{"formula": "1T-HfS2-monolayer-supported Sn3 cluster", "case": "prior to any reaction with the substrate", "xc": "rev-vdW-DF2", "remark": "the same calculation in r2SCAN+rVV10 missed its lab check", "energy difference between heaped or upright and flat-lying structures (former minus latter) [eV]": 0.56}